Computed values

r²SCAN+rVV10 gives a vacuum-separated Hf0.5Zr0.5O2 (211) slab containing 5 cation planes and constructed from the antipolar orthorhombic structure (space group Pbca) (indices in the a, b, c = 10.0, 5.2, 5.1 Å setting, Hf/Zr alternating plane by plane, after adsorption of 4 H2O per side per 90 Å² cell) (remark: not checked against measurements) a surface stress component perpendicular to the 7.29 Å axis (positive in tension) of 2.98 N/m and a magnitude of the surface stress fxy (x along the 7.29 Å cell edge) of 0.36 N/m.